Computed values

Formula & Case & Method & Remark & IR intensity per cell from the dynamic dipole normal to the surface [km/mol] \\
\hline
α-cristobalite SiO₂(101) with a single-silanol density of 4.9 nm⁻² & band of the bend of OH bonded to Si (mixed with the Si-O stretch of OH bonded to Si; motion of the slab's own bonds; 5 modes per cell) at the reacting site after the step O-SiMe3* + Al2Me6 → O-Al2Me5* + SiMe4 (earlier: SiMe3(NMe2) binds at O-H and loses NMe2 as HNMe2), cell covering 1.6 square nanometres & r2SCAN+rVV10 & not checked against measurements; the product may have lower forms & 320 \\
β-Si3N4(0001) with 6.0 NH2 and 6.0 NH per nm² & band of the bend of NH bonded to two Si (the 3rd highest in wavenumber of 3 such; one mode per cell) at the reacting site after the step N-H* + HfI4 → N-HfI3* + HI, 1.5 nm² cell & rev-vdW-DF2 & not checked against measurements; the product may have lower forms & 5.3 \\
H-terminated Si(100)-(2×1) (one H per dimer atom) & band of the C-C stretch of CH bonded to two C (mixed with the Si-C stretch of C bonded to two C and Si; bend of CH bonded to two C; the 4th highest in wavenumber of 4 such; one mode per cell) at the reacting site after the step Si-H* + SiPh(OMe)3 → Si-SiPh(OMe)2* + MeOH, cell covering 1.2 square nanometres & rev-vdW-DF2 & not checked against measurements; the product may have lower forms & 6.0 \\